amorphous In-Zn-O with In:Zn = 2:1, O atom (of a hydroxyl; neighbours In at 2.17 Å (which has 5 O), In at 2.19 Å (6 O); H at 0.991 Å; 0.99 Å from the defect) at interstitial H (charge +1; as a hydroxyl; nearest metals In at 2.4 Å, In at 2.7 Å, In at 2.8 Å, In at 2.9 Å and In at 3.3 Å) by r²SCAN with a full core hole (remark: such values missed their lab check; a learned potential made the glass) => shift in the O K-edge absorption threshold with respect to the same atom without the defect 1.60 eV, O K-edge absorption centroid shift relative to the same atom without the defect 0.95 eV